Simulation summary

At the DFT (PBEsol) level, the (100) monoclinic In$_{3}$P$_{2}$As surface in C2, monoclinic (d$_{slab}$ = 18.9 Å) shows a theoretical band gap of 0.70 eV.